Calculated properties

Task: estimate the derived from the study of a defect (r²SCAN, against HSE06's band edges), and from the study of self-trapping (r²SCAN, with the carrier's self-interaction removed) result for α-cristobalite SiO2 (P41212).
Answer: cost of replacing a hole by a proton -1.01 eV

Task: estimate the derived from the study of a defect (r²SCAN, against HSE06's band edges), and from the study of self-trapping (r²SCAN, with the carrier's self-interaction removed) result for LiO4Rb2V (No. 36).
Answer: cost of replacing a hole by a proton -1.05 eV

Q: What does derived from the study of a defect (r²SCAN, against HSE06's band edges), and from the study of self-trapping (r²SCAN, with the carrier's self-interaction removed) give for interstitial H in Li2MoO4 (R-3)?
A: The cost of replacing a hole by a proton is -1.61 eV.

Task: estimate the derived from the study of a defect (r²SCAN, against HSE06's band edges), and from the study of self-trapping (r²SCAN, with the carrier's self-interaction removed) result for H_i in strontium orthogermanate (No. 33).
Answer: cost of replacing a hole by a proton -1.15 eV

Task: estimate the derived from the study of a defect (r²SCAN, against HSE06's band edges), and from the study of self-trapping (r²SCAN, with the carrier's self-interaction removed) result for interstitial H in Cs2LiVO4 (Cmc21).
Answer: cost of replacing a hole by a proton -1.13 eV

Task: estimate the derived from the study of a defect (r²SCAN, against HSE06's band edges), and from the study of self-trapping (r²SCAN, with the carrier's self-interaction removed) result for S12A7 (No. 82).
Answer: cost of replacing a hole by a proton -1.34 eV

Task: estimate the derived from the study of a defect (r²SCAN, against HSE06's band edges), and from the study of self-trapping (r²SCAN, with the carrier's self-interaction removed) result for H_i in strontium orthoborate (No. 58).
Answer: cost of replacing a hole by a proton -0.59 eV